InGaZnO4 in the amorphous phase, In atom (bonded to 5 O; 3.07 Å from the defect) at interstitial H (charge -1; as H on metal; nearest metals In at 1.8 Å, In at 2.0 Å, Ga at 3.0 Å, Ga at 3.0 Å and In at 3.1 Å) by LAK on r2SCAN geometries (remark: such values missed their lab check, which had only other elements; a learned potential made the glass; usually not the lowest form at this charge; includes a lasting rearrangement of the glass; the sign means little, as η is near 1) -> quadrupole coupling C_Q of ¹¹⁵In -211 MHz